Simulation summary

PBEsol gives cubic Nb₄GaSe₈ (001) (space group F4̄3m, No. 216) (5.2 Å film) a surface energy of 0.46 J/m².

PBEsol predicts that the (001) surface of Fe (space group Fm-3m) (13.6 Å film) (remark: doubtful) has a surface energy of 3.83 J/m². In experiments on Fe (δ, Im-3m), the mean surface energy is 2.22 J/m² (high temperature, near melting point).

PBE gives the (001) surface of orthorhombic PtSi (space group Pnma) (6.0 Å film) a surface energy of 1.40 J/m².

PBEsol gives L21 AlCu₂Zr (110) (8.7 Å film) a surface energy of 1.93 J/m².

PET-OMAD-S (machine-learned potential) predicts that monoclinic Ta₂AgLiTe₆ (010) (space group C2/m, No. 12) (3.7 Å film) has a surface energy of 0.53 J/m².

vdW-DF-cx predicts that orthorhombic In₃Ag₂Au₃Pd₄ (010) (space group Imm2, No. 44) (6.3 Å film) (remark: doubtful: it includes the strain energy of another functional's geometry) has a surface energy of 1.46 J/m².

PBE predicts that hexagonal Ga₂Y (112̄0) (space group P6/mmm, No. 191) (10.6 Å film) has a surface energy of 1.18 J/m².

MACE-MPA-0 (machine-learned potential) gives hexagonal Al₆ThLu (112̄0) (space group P6̄m2, No. 187) (15.7 Å film) a surface energy of 1.12 J/m².

PBE gives orthorhombic Al₂NiPt (100) (space group Pmn2₁, No. 31) (6.2 Å film) a surface energy of 1.59 J/m².

PBE gives trigonal Cd₂AsCl (112̄0) (space group P3m1, No. 156) (4.5 Å film) a surface energy of 0.08 J/m².

PBE predicts that w-BN (101̄0) (4.4 Å film) has a surface energy of -0.40 J/m².

PBEsol predicts that AuCd-type IrMo (001) (19.2 Å film) has a surface energy of 2.79 J/m².